Simulation summary

* amorphous phase of InGaZnO<sub>4</sub> (270 K/ps quench), Ga atom (bonded to 4 O; 2.89 Å from the defect) at an O vacancy (charge +2; the missing O was bonded to 1 In, 1 Ga and 1 Zn; nearest metals In at 2.6 Å, Zn at 2.7 Å, Zn at 2.8 Å, Ga at 2.9 Å and In at 3.1 Å): HSE06 on r2SCAN geometries (remark: such values missed their lab check; a learned potential made the glass; includes a lasting rearrangement of the glass) ⁷¹Ga NMR quadrupolar coupling parameter C_Q 18.3 MHz